{"compound": "Sc2Mn3Al", "space_group": "R-3m", "method": "mBEEF", "density of electronic states g(E) within roughly 0.4 eV on either side of the Fermi level [states/eV per atom]": 0.805}
{"compound": "Ca2Ag4Al5", "space_group": "Fmmm", "system": "point defect Cd_Al (site 3 of 3), 1 in 15", "method": "r2SCAN meta-GGA", "density of electronic states g(E) within roughly 0.4 eV on either side of the Fermi level [states/eV per atom]": 0.302}
{"compound": "thiospinel NiRh2S4", "method": "OFR2", "density of electronic states g(E) within roughly 0.4 eV on either side of the Fermi level [states/eV per atom]": 0.630}
{"compound": "δ′-NbN", "space_group": "P63/mmc", "system": "As substituting for Nb, 1 in 24", "method": "r2SCAN+rVV10", "density of electronic states g(E) within roughly 0.4 eV on either side of the Fermi level [states/eV per atom]": 0.199}
{"compound": "Co4AgSe8", "space_group": "F-43m", "method": "HSE06 hybrid DFT", "density of electronic states g(E) within roughly 0.4 eV on either side of the Fermi level [states/eV per atom]": 0.343}
{"compound": "Ca2Au4Ga3Sn", "space_group": "C222", "system": "Zn substituting for Au (site 3 of 3), 1 in 12", "method": "DFT (PBEsol)", "density of electronic states g(E) within roughly 0.4 eV on either side of the Fermi level [states/eV per atom]": 0.404}
{"compound": "CaY3Ag4", "space_group": "P4/mmm", "system": "neutral point defect C_i, 32-atom cell", "method": "r2SCAN+SOC", "density of electronic states g(E) within roughly 0.4 eV on either side of the Fermi level [states/eV per atom]": 0.632}
{"compound": "Cu3Au-type TiIr3", "system": "point defect Mo_Ir, 1 in 24", "method": "optB88-vdW", "density of electronic states g(E) within roughly 0.4 eV on either side of the Fermi level [states/eV per atom]": 0.758}
{"compound": "BaIr2GaSn", "space_group": "P4/nmm", "system": "neutral point defect Sn_Ir (4-fold site), 30-atom cell", "method": "BEEF-vdW", "density of electronic states g(E) within roughly 0.4 eV on either side of the Fermi level [states/eV per atom]": 0.552}
{"compound": "Ga5AlSn", "space_group": "P4/mmm", "system": "Pb substituting for Sn, 1 in 4", "method": "vdW-DF-cx", "density of electronic states g(E) within roughly 0.4 eV on either side of the Fermi level [states/eV per atom]": 0.394}
{"compound": "β-Mn-type Mo3Al2C", "system": "point defect Pt_Al, 12.5% Pt", "method": "rev-vdW-DF2", "remark": "doubtful: the cells may differ in a second way, such as a distortion that only some of them made, so their differences needn't come from the stated change", "density of electronic states g(E) within roughly 0.4 eV on either side of the Fermi level [states/eV per atom]": 0.625}
{"compound": "CaMnFeSi2", "space_group": "I-4m2", "method": "DFT (PBEsol)", "density of electronic states g(E) within roughly 0.4 eV on either side of the Fermi level [states/eV per atom]": 0.632, "DOS spin polarization near EF [%]": -29.23, "highest spin magnetic moment among all atomic sites [μB]": 1.961}
{"compound": "Ti3C2As", "space_group": "P63/mmc", "system": "neutral point defect V_C, 48-atom cell", "method": "HSEsol", "density of electronic states g(E) within roughly 0.4 eV on either side of the Fermi level [states/eV per atom]": 0.354}
{"compound": "La3ZnO6", "space_group": "Cmc21", "system": "neutral point defect V_La (site 1 of 2), 40-atom cell", "method": "BEEF-vdW", "density of electronic states g(E) within roughly 0.4 eV on either side of the Fermi level [states/eV per atom]": 0.947}
{"compound": "Sr3AlO", "space_group": "Pm-3m", "method": "SCAN", "density of electronic states g(E) within roughly 0.4 eV on either side of the Fermi level [states/eV per atom]": 0.655}
{"compound": "InGa5N5As", "space_group": "Cm", "system": "neutral Cu interstitial, 36-atom cell", "method": "DFT (PBEsol)", "density of electronic states g(E) within roughly 0.4 eV on either side of the Fermi level [states/eV per atom]": 0.106}
{"compound": "Ti8C5", "space_group": "R-3m", "system": "point defect Zn_Ti (3-fold site), 1 in 16", "method": "BEEF-vdW", "density of electronic states g(E) within roughly 0.4 eV on either side of the Fermi level [states/eV per atom]": 0.538}
{"compound": "Ba2Au4AlGe3", "space_group": "P-4m2", "system": "point defect Sr_Ba, 12.5% Sr", "method": "HSE06 hybrid DFT", "density of electronic states g(E) within roughly 0.4 eV on either side of the Fermi level [states/eV per atom]": 0.367}
{"compound": "BaMgPt2Zn", "space_group": "I-4m2", "method": "r2SCAN+SOC", "density of electronic states g(E) within roughly 0.4 eV on either side of the Fermi level [states/eV per atom]": 0.349}
{"compound": "Ga6N5As", "space_group": "Cm", "method": "DFT (PBEsol)", "density of electronic states g(E) within roughly 0.4 eV on either side of the Fermi level [states/eV per atom]": 0.046}
{"compound": "CeIrSn", "space_group": "P-62m", "method": "r2SCAN meta-GGA", "density of electronic states g(E) within roughly 0.4 eV on either side of the Fermi level [states/eV per atom]": 1.388, "DOS spin polarization near EF [%]": 55.54, "highest spin magnetic moment among all atomic sites [μB]": 0.399}
{"compound": "Ti3SnC", "space_group": "Cmcm", "system": "neutral point defect Sn_C, 30-atom cell", "method": "r2SCAN meta-GGA", "remark": "doubtful: the average over energy may be far from the value at the Fermi level itself, and can even change the other way", "density of electronic states g(E) within roughly 0.4 eV on either side of the Fermi level [states/eV per atom]": 0.644}
{"compound": "FeCo3Al4", "space_group": "P4/mmm", "method": "SCAN+rVV10", "density of electronic states g(E) within roughly 0.4 eV on either side of the Fermi level [states/eV per atom]": 0.404, "DOS spin polarization near EF [%]": -29.29, "highest spin magnetic moment among all atomic sites [μB]": 0.543}
{"compound": "YRh2NiSi2", "space_group": "Imma", "system": "Pt substituting for Ni, 1 in 6", "method": "r2SCAN meta-GGA", "density of electronic states g(E) within roughly 0.4 eV on either side of the Fermi level [states/eV per atom]": 0.361}